Simulation summary

Task: estimate the LDA result for LaOCl [P4/nmm].
Answer: lowest zone-center optical phonon frequency (negative if imaginary) 124.7 cm⁻¹, mean clamped-ion dielectric constant 4.556, static refractive index n(0) averaged over directions 2.135 and optical birefringence (extraordinary minus ordinary) -0.043

Q: What does SevenNet-0 (machine-learned potential) give for ordered InP₀.₂As₀.₈ [#82] (biaxially strained by -1% in the (001) plane)?
A: The lowest zone-center optical phonon frequency (negative if imaginary) is 59.88 cm⁻¹.

Task: estimate the PBE result for In₂PN [#115].
Answer: lowest zone-center optical phonon frequency (negative if imaginary) 84.99 cm⁻¹

Q: What does PET-OMat-S (machine-learned potential) give for NaFeMnO4 [Imma] (remark: not the ground state)?
A: The lowest zone-center optical phonon frequency (negative if imaginary) is 148.3 cm⁻¹.

Q: What does optB88-vdW give for Bi2S3 [R-3m] (+1.5% biaxial strain in the (0001) plane)?
A: The lowest zone-center optical phonon frequency (negative if imaginary) is 40.80 cm⁻¹.

Task: estimate the MACE-MPA-0 (machine-learned potential) result for NiCo₃GeSi₃ [#146].
Answer: lowest zone-center optical phonon frequency (negative if imaginary) 151.5 cm⁻¹

Q: What does PBE give for Al₂In₃NSb₄ [#160]?
A: The lowest zone-center optical phonon frequency (negative if imaginary) is -203.8 cm⁻¹.

Q: What does PBEsol give for ordered AlP₀.₅Sb₀.₅ [#160] (biaxially strained by -1% in the (101̄0) plane)?
A: The lowest zone-center optical phonon frequency (negative if imaginary) is 65.23 cm⁻¹.

Q: What does SevenNet-0+D3(BJ) (machine-learned potential) give for KCdSb [P4/nmm] (+1.5% uniaxial strain along [110], other dimensions held)?
A: The lowest zone-center optical phonon frequency (negative if imaginary) is 33.80 cm⁻¹.

Task: estimate the PBEsol result for NiC6 [P6/mmm].
Answer: lowest zone-center optical phonon frequency (negative if imaginary) -138.9 cm⁻¹

Q: What does LDA give for ordered Si₀.₅Ge₀.₅ [#166] (biaxially strained by -0.5% in the (112̄0) plane)?
A: The lowest zone-center optical phonon frequency (negative if imaginary) is 77.48 cm⁻¹.

Q: What does PBE give for fluorite ZrO₂ (pressure: 3 GPa)?
A: The lowest zone-center optical phonon frequency (negative if imaginary) is 234.0 cm⁻¹.

Q: What does rigid-ion Morse (force field) give for ordered Sn₀.₅Si₀.₅O₂ [#150]?
A: The lowest zone-center optical phonon frequency (negative if imaginary) is -49.37 cm⁻¹.

Q: What does PET-OMat-S+D3(BJ) (machine-learned potential) give for ordered Al₀.₅In₀.₅N [#115]?
A: The lowest zone-center optical phonon frequency (negative if imaginary) is 204.1 cm⁻¹.

Q: What does LDA give for 1T-HfSe₂?
A: The lowest zone-center optical phonon frequency (negative if imaginary) is 98.69 cm⁻¹.

Task: estimate the MACE-MPA-0+D3(BJ) (machine-learned potential) result for orthorhombic ZnSb [Pbca].
Answer: lowest zone-center optical phonon frequency (negative if imaginary) 32.27 cm⁻¹

Task: estimate the rev-vdW-DF2 result for Sn₂GeSe₆ [#162] (biaxially strained by +2.4% in the (0001) plane).
Answer: lowest zone-center optical phonon frequency (negative if imaginary) 50.00 cm⁻¹

Q: What does LDA give for ordered Sc₀.₈In₀.₂N [#166]?
A: The lowest zone-center optical phonon frequency (negative if imaginary) is 104.2 cm⁻¹.

Task: estimate the LDA result for B2 AlCo ((001) biaxial strain, ε_∥ = +1%, ε_⊥ = 0).
Answer: lowest zone-center optical phonon frequency (negative if imaginary) 333.2 cm⁻¹

Q: What does PBEsol give for AlGaInSb₃ [#156]?
A: The lowest zone-center optical phonon frequency (negative if imaginary) is 33.48 cm⁻¹.

Task: estimate the PET-OMat-S (machine-learned potential) result for V₅TaC₄Si₂ [#164].
Answer: lowest zone-center optical phonon frequency (negative if imaginary) 76.32 cm⁻¹

Task: estimate the MACE-MPA-0 (machine-learned potential) result for W₃Hf₂N₅ [#139].
Answer: lowest zone-center optical phonon frequency (negative if imaginary) -98.46 cm⁻¹

Q: What does PET-OMat-S+D3(BJ) (machine-learned potential) give for As₂Se₃ [#12] (biaxially strained by +2% in the (100) plane)?
A: The lowest zone-center optical phonon frequency (negative if imaginary) is 55.73 cm⁻¹.

Task: estimate the LDA result for CdPbTe₂ [#156].
Answer: lowest zone-center optical phonon frequency (negative if imaginary) 14.63 cm⁻¹

Q: What does vdW-DF-cx give for ordered ScI₁.₅Br₁.₅ [#146]?
A: The lowest zone-center optical phonon frequency (negative if imaginary) is 51.02 cm⁻¹.

Q: What does PBE give for Ni2PdSn [Fm-3m]?
A: The lowest zone-center optical phonon frequency (negative if imaginary) is 146.4 cm⁻¹.

Q: What does revPBE+D3(BJ) give for GaIn₂Sb₂As [#8] (remark: doubtful: the pseudopotential, basis or grid may have caused an error)?
A: The lowest zone-center optical phonon frequency (negative if imaginary) is 40.18 cm⁻¹.

Q: What does PBE give for ScBN₂ [#156]?
A: The lowest zone-center optical phonon frequency (negative if imaginary) is -108.2 cm⁻¹, the mean clamped-ion dielectric constant is 7.157, the static refractive index n(0) averaged over directions is 2.675 and the optical birefringence (extraordinary minus ordinary) is -0.052.

Task: estimate the PET-OMat-S (machine-learned potential) result for ordered Cd₀.₅Zn₀.₅S [#160] (biaxially strained by -1.5% in the (101̄0) plane).
Answer: lowest zone-center optical phonon frequency (negative if imaginary) 51.82 cm⁻¹

Task: estimate the PET-OMat-S (machine-learned potential) result for 2H delafossite AlCuO₂.
Answer: lowest zone-center optical phonon frequency (negative if imaginary) 68.09 cm⁻¹

Q: What does PBEsol give for ordered Cd₀.₇₅Zn₀.₂₅S [#215] ((001) biaxial strain, ε_∥ = +1%, ε_⊥ = 0)?
A: The lowest zone-center optical phonon frequency (negative if imaginary) is 55.55 cm⁻¹.

Task: estimate the PBEsol result for half-Heusler BiNiY.
Answer: lowest zone-center optical phonon frequency (negative if imaginary) 152.1 cm⁻¹